First-principles data

When monoclinic GaLa2Ag3O6 (C2/m) is calculated with GGA-PBEsol, the computed band gap is 2.07 eV.

We ran r2SCAN+D3(BJ) on double perovskite ZrLa2MgO6 (010) (5.8 Å thick film) and found that its computed band gap is 3.67 eV.

When a two-dimensional crystal of monoclinic Sb4STe5 (C2/m) (1 monolayer) is calculated with N12-SX, the computed band gap is 0.91 eV.

We ran HISS on hexagonal SrHOCl (11-20) (P63mc) (10.3 Å thick film) and found that its computed band gap is 6.53 eV.

We ran HSE06 on tetragonal In4ZnCa5 (P4/mmm) and found that its computed band gap is 0.00 eV.

We ran r²SCAN on RhPt8Pd2 (C2/m) and found that its computed band gap is 0.00 eV.

When tetragonal IrTi2Ge2 (100) (P4/mnc) (6.4 Å thick film) is calculated with HSE03, the computed band gap is 0.00 eV.

When monoclinic HfCa3Sr3O8 (C2/m) is calculated with DD-RSH-CAM, the computed band gap is 6.94 eV.

We ran HSE06 on the (100) surface of Mg3Zn2 (Immm) (4.4 Å film) and found that its computed band gap is 0.00 eV.

We ran HSE06+D3 on monoclinic PtTiZrHfS8 (P2/m) and found that its computed band gap is 1.34 eV.

We ran HISS+SOC on triclinic Tl4HgS2 (100) (P-1) (11.6 Å thick film) and found that its computed band gap is 1.68 eV.

When Hf5NbIn2 (I4/mmm) is calculated with SG4, the computed band gap is 0.00 eV.

When cubic Al2CuCo (Fm-3m) is calculated with GGA-PBEsol, the computed band gap is 0.00 eV.

When monoclinic CuAuRb2Te2 (C2/m) is calculated with HISS+SOC, the computed band gap is 2.21 eV.

We ran HISS+SOC on a slab model of the (010) surface of GaNi2P (thickness: approx. 8 Å, indexing: ordered cell, substitution: Sb for outermost P) and found that its computed band gap is 0.00 eV.

When tetragonal SnLa6Mg (P4/mmm) is calculated with OFR2, the computed band gap is 0.00 eV.